DFT results

At the r²SCAN level, Mg<sub>4</sub>PtBi [C2/c] shows a N(E<sub>F</sub>) including spin-orbit coupling of 0.31 per eV per atom.
According to r²SCAN, SrBiOsO6 [P-31c] has an osmium site moment of 0.53 μ_B.
At the r²SCAN level, Pd<sub>3</sub>BBi [Pm-3m] shows an unscreened plasma frequency of 5.02 eV, an RMS Fermi velocity of 5.78 ×10⁵ m/s and a resistivity–mean free path product (ρλ) of 12.2 ×10⁻¹⁶ Ω m².
At the r²SCAN level, YRuIrGa2 [I-4m2] shows an EFG tensor eigenvalue V<sub>zz</sub> for Ga of 4.14 ×10²¹ V/m², a η of the EFG at Ga of 0.06, an absolute value of eQV_zz/h at the gallium nucleus of 17.1 MHz and a Ga NQR frequency ν<sub>NQR</sub> (highest line) of 8.56 MHz.